Simulation summary

We ran one-shot HSE06 on r2SCAN+rVV10 orbitals and geometries on a free-standing (001) slab of polar orthorhombic (Pca21) Hf0.5Zr0.5O2 with 6 cation layers ([001] polar axis, layer-by-layer Hf/Zr ordering, O → 2 F exchange on both faces (1 per face per 26 Å²), faces assigned by as-cut polarity) (remark: not checked against measurements; the film left that phase as it relaxed, and what it became depends on the search; rough, as the bare film leaves this phase) and found that its surface reaction energy for HF on the bare film, per O swapped for 2 F with H2O eliminated (negative if downhill) is -2.484 eV.
We ran PBEsol on wurtzite ZnO doped with 66.7% Mg on the cation sites (film orientation (0001), +2% biaxial strain, single quasi-random Mg32Zn16O48 supercell, lowest unconstrained path located for switching 48 formula units) (remark: not checked against measurements; its saddle is one of uniform reversal) and found that its ΔEsw (switching barrier) is 37.6 meV per formula unit.
We ran r2SCAN on O_i in a-In-Zn-O (In:Zn = 1:2) (charge 0, as a peroxide ion, with O bonded to In at 2.23 Å, In at 2.32 Å, and O bonded to In at 2.19 Å, In at 2.29 Å, In at 2.41 Å) (remark: a learned potential made the glass) and found that its bond distance R_O–O is 1.527 Å, its harmonic wavenumber of the highest localised defect vibration (host immobilised) is 814 cm^-1 and its average Bader charge of those O atoms is -0.73 e.
When oxygen in an interstitial position in indium(III) phosphide is calculated with r2SCAN+rVV10, the QTAIM charge of the O atom with the defect in the 0 charge state is -1.47 e.
We ran B2GP-PLYP-D3(BJ)//ωB97X-D3(BJ) on the gas-phase dissociative electron attachment e⁻ + PHMe2 → PMe2⁻ + H (remark: not checked against measurements) and found that its 0 K thermochemical threshold energy is 2.77 eV.
We ran PBEsol + Boltzmann transport with a constant mean free path on V2CAs (P6_3/mmc) (r²SCAN geometry) (remark: the same calculation in r2SCAN missed its lab check) and found that its apparent carrier concentration from the magnitude of the mean Hall coefficient at 295 K is 3.89 ×10²² cm⁻³ and its Hall mobility at 295 K divided by the mean free path in nm is 1.48 cm²/(V s).
We ran TASK on r2SCAN geometries on β-Ga2O3 (C2/m) with F on 1.67% of the O sites (9.5×10²⁰ cm⁻³) (periodic array of neutral dopants, site beside 3 Ga (1 of them tetrahedral), at the undoped r2SCAN lattice, site symmetry m, no spin-orbit coupling) (remark: not checked against measurements; another form is close in energy, and other methods may prefer it) and found that its EF − EC is 0.965 eV.
We ran HSE06 on r2SCAN geometries on a Zn atom (bonded to 4 O; 3.42 Å from the defect) at an O vacancy (charge 0; the missing O was bonded to 1 In, 1 Ga and 1 Zn; nearest metals Ga at 1.4 Å, Zn at 2.0 Å, In at 2.0 Å, In at 3.3 Å and Zn at 3.4 Å) in In-Ga-Zn oxide (amorphous, 2:3:1 metal atomic ratio) (remark: such values missed their lab check; a learned potential made the glass) and found that its C_Q(⁶⁷Zn) is 26.3 MHz.